crystal & system & theory & remark & common logarithm of an upper bound on the second-order rate coefficient in cm³ molecule⁻¹ s⁻¹ at 100 °C in the infinite-pressure limit & common logarithm of an upper bound on the second-order rate coefficient in cm³ molecule⁻¹ s⁻¹ at 200 °C in the infinite-pressure limit & common logarithm of an upper bound on the second-order rate coefficient in cm³ molecule⁻¹ s⁻¹ at 300 °C in the infinite-pressure limit & common logarithm of an upper bound on the second-order rate coefficient in cm³ molecule⁻¹ s⁻¹ at 400 °C in the infinite-pressure limit \\
\hline
the gas-phase protolysis MoH3Cl2 + H2 → MoH4Cl + HCl & - & collision-limit rate theory on PW6B95-D3(BJ)//ωB97X-D3(BJ) & the same calculation in ωB97M-V missed its lab check on rates; no saddle was found, and the real rate may be far lower & -28.8 & -24.4 & -21.5 & -19.5 \\
the gas-phase protolysis Ta(CH3O)2F3 + CH3OH → Ta(CH3O)3F2 + HF & - & collision-limit rate theory on PBE0-D3(BJ)//ωB97X-D3(BJ) & the same calculation in ωB97M-V missed its lab check on rates; no saddle was found, and the real rate may be far lower & -13.9 & -13.2 & -12.7 & -12.3 \\
the gas-phase protolysis CoCl2 + HN(CH3)2 → Co(N(CH3)2)Cl + HCl & - & collision-limit rate theory on r2SCAN-D4//ωB97X-D3(BJ) & the same calculation in ωB97M-V missed its lab check on rates; no saddle was found, and the real rate may be far lower; the pair may be trapped as a complex & -18.2 & -16.3 & -15.0 & -14.0 \\
the gas-phase protolysis SnCl2 + HN(CH3)2 → Sn(N(CH3)2)Cl + HCl & - & collision-limit rate theory on PBE0-D3(BJ)//ωB97X-D3(BJ) & the same calculation in ωB97M-V missed its lab check on rates; no saddle was found, and the real rate may be far lower & -20.9 & -18.7 & -17.2 & -16.2 \\
the gas-phase ligand exchange ScBr3 + In(CH3)3 → Sc(CH3)Br2 + In(CH3)2Br & - & collision-limit rate theory on ωB97M-V//ωB97X-D3(BJ) & not checked against measurements; no saddle was found, and the real rate may be far lower; the pair may be trapped as a complex & -13.8 & -12.7 & -11.9 & -11.4 \\
the gas-phase ligand exchange Hf(C2H5)F3 + Zn(C2H5)2 → Hf(C2H5)2F2 + Zn(C2H5)F & - & collision-limit rate theory on CCSD(T)//ωB97X-D3(BJ) & not checked against measurements; no saddle was found, and the real rate may be far lower & -26.3 & -22.8 & -20.4 & -18.8 \\
the gas-phase protolysis SnCl2 + H2O2 → Sn(OOH)Cl + HCl & - & collision-limit rate theory on PBE0-D3(BJ)//ωB97X-D3(BJ) & the same calculation in ωB97M-V missed its lab check on rates; no saddle was found, and the real rate may be far lower; a second search found a slower path, over a saddle & -18.1 & -16.4 & -15.3 & -14.4 \\
the gas-phase protolysis Ni(acac)2 + HN(CH3)2 → Ni(N(CH3)2)(acac) + Hacac & Hacac: acetylacetone (enol), acac: acetylacetonate & collision-limit rate theory on PBE0-D3(BJ)//ωB97X-D3(BJ) & the same calculation in ωB97M-V missed its lab check on rates; no saddle was found, and the real rate may be far lower; a ground state's spin is unsure & -23.3 & -20.1 & -18.1 & -16.6 \\
metathesis reaction AlF$_{3}$ + GeH$_{4}$ → AlHF$_{2}$ + GeH$_{3}$F in the gas phase & - & collision-limit rate theory on PBE0-D3(BJ)//ωB97X-D3(BJ) & not checked against measurements; no saddle was found, and the real rate may be far lower & -23.7 & -20.4 & -18.2 & -16.7 \\
metathesis reaction NbH$_{3}$F$_{2}$ + BH$_{3}$ → NbH$_{4}$F + BH$_{2}$F in the gas phase & - & collision-limit rate theory on PBE0-D3(BJ)//ωB97X-D3(BJ) & not checked against measurements; no saddle was found, and the real rate may be far lower; one step's saddle wasn't found in DFT; the pair may be trapped as a complex & -19.2 & -16.8 & -15.2 & -14.1 \\
gas-phase reaction MoH(O)$_{2}$Cl + H$_{2}$ → MoH$_{2}$(O)$_{2}$ + HCl & - & collision-limit rate theory on CCSD(T)//ωB97X-D3(BJ) & the same calculation in ωB97M-V missed its lab check on rates; no saddle was found, and the real rate may be far lower & -28.4 & -24.2 & -21.5 & -19.5 \\
metathesis reaction TaH$_{2}$Cl$_{3}$ + AlH$_{3}$ → TaH$_{3}$Cl$_{2}$ + AlH$_{2}$Cl in the gas phase & - & collision-limit rate theory on PBE0-D3(BJ)//ωB97X-D3(BJ) & not checked against measurements; no saddle was found, and the real rate may be far lower; the pair may be trapped as a complex & -9.4 & -9.3 & -9.3 & -9.2 \\